Computed values

Task: estimate the DD-PBE0 on HSE06 geometries result for a pair made of a missing Hf atom and a Si-on-Hf substitution (VHf–SiHf) in baddeleyite-type HfO<sub>2</sub> (charge -3, spin 1/2, about C1 symmetry, nucleus: Hf with 7 O at 2.04 to 2.27 Å, 4.28 Å from the atom with the most spin) (remark: the isotropic part lacks core polarization).
Answer: isotropic hyperfine coupling constant of ¹⁷⁷Hf 1.80 MHz and ¹⁷⁷Hf anisotropic hyperfine parameter b (A∥ = a + 2b) 0.45 MHz

Task: estimate the r2SCAN on HSE06 geometries result for a pair made of a H interstitial defect and a F-on-O substitution (H<sub>i</sub>–F<sub>O</sub>) in HfZrO<sub>4</sub> [Pc] (polar orthorhombic phase, Hf and Zr in alternate (001) planes, charge +1, spin 1/2, on the O site with 1 Hf and 2 Zr at a mean 2.11 Å, about C1 symmetry, nucleus: Hf with 7 O at 2.04 to 2.27 Å, 3.22 Å from the atom with the most spin) (remark: hardly checked against measurements for such a metal; this charge is never the stable one; the isotropic part lacks core polarization).
Answer: isotropic hyperfine coupling constant of ¹⁷⁷Hf -12.7 MHz and ¹⁷⁷Hf anisotropic hyperfine parameter b (A∥ = a + 2b) 2.98 MHz

Q: What does PBEsol on HSE06 geometries give for a pair made of a H interstitial defect and a missing O atom (H<sub>i</sub>–V<sub>O</sub>) in HfSiO<sub>4</sub> [I4<sub>1</sub>/amd] (charge -2, spin 1/2, about C1 symmetry, nucleus: Hf with 1 H at 2.02 Å and 7 O at 2.09 to 2.33 Å, 3.13 Å from the atom with the most spin) (remark: hardly checked against measurements for such a metal; the orbital term is left out, and may be large; the isotropic part lacks core polarization)?
A: The isotropic hyperfine coupling constant of ¹⁷⁷Hf is 73.8 MHz and the ¹⁷⁷Hf anisotropic hyperfine parameter b (A∥ = a + 2b) is 8.40 MHz.